Computed values

face-centered cubic Ag | PBE+rVV10L (remark: doubtful) | electronic DOS in a window of about ±0.2 eV centered on the Fermi energy 0.263 states/eV per atom